First-principles data

- NiTa$_{3}$ [Pm$\bar{3}$n], substitutional Fe impurity at the Ni site (Fe$_\text{Ni}$), on 1 of 8 sublattice sites: optPBE-vdW mean density of states in a window of roughly ±0.4 eV centred on E$_{F}$ 0.952 states/eV per atom